formula  symmetry  system  functional  remark  result
Hg3ZnSe4  I-42m  Tl substituting for Hg (site 2 of 2), 1 in 12  DFT-PBEsol  -  substitution energy E_sub 0.4 eV
Mg2La8In  C2/m  (110) surface, 10.4 Å film  r2SCAN+SOC  -  calculated electronic band gap 0.0 eV
delafossite PdCoO₂  R3̄m  Zr_Pd center, on 1 of 7 sublattice sites  DFT-HSE06  -  N(E) within ~0.4 eV of E_F 0.135 states/eV per atom
tetragonal Fe₄Co₂PtNi  P4/mmm  neutral Va_Ni center, 32-atom simulation cell  DFT-r2SCAN  -  N(E) within ~0.4 eV of E_F 0.780 states/eV per atom; spin polarization near E_F -66.31 %; net spin magnetisation per cell 62.99 μ_B; highest spin moment of any atom 2.941 μ_B
Ag2ClF2  Fddd  -  r2SCAN+SOC  -  N(E) within ~0.4 eV of E_F 0.499 states/eV per atom
hexagonal Sc₃InN₂  P6₃/mmc  C_N center, on 1 of 12 sublattice sites  HISS  doubtful  N(E) within ~0.4 eV of E_F 0.258 states/eV per atom
tetragonal PtAu₄(101) surface  I4/m  film thickness 3.4 Å  DFT-HSE06  -  calculated electronic band gap 0.0 eV
Te₂Se  -  neutral Va_Te center (3-fold site) in a sheet, 48-atom simulation cell  DFT-r2SCAN  doubtful  EA 4.8 eV
tetragonal Sc₅IrNi₄(101) surface  P4/mmm  film thickness 9.2 Å  DFT-HSE06  -  calculated electronic band gap 0.0 eV
Cu14ZnIn  P4/mmm  neutral Cu vacancy (site 4 of 5), 32-atom cell  DFT-r2SCAN  -  N(E) within ~0.4 eV of E_F 0.292 states/eV per atom
SrS3  P-421m  -  mBEEF  -  direction-averaged hole mass m_h (harmonic mean) 1.551 m0
tetragonal Cs₂SnCl₄Br₂  I4/mmm  O_Cl center, on 1 of 16 sublattice sites  DD-PBE0  -  calculated largest spacing between adjacent energy levels near the Fermi level 5.223 eV; calculated E_gap (HOMO-LUMO) 5.223 eV; net spin magnetisation per cell 1 μ_B; highest spin moment of any atom 0.745 μ_B